DFT results

* rhombohedral SnGe3O8 (R-3, no. 148): AM05 (remark: doubtful: the cell and its end members may not have kept one structure) energy of mixing from SnO2 and GeO2 in the Pa-3 structure -9.846 meV/atom